Formula	Symmetry	Functional	Theoretical Eg [eV]
CaMg2Bi2	P-3m1, No. 164	DFT (PBEsol)	0.5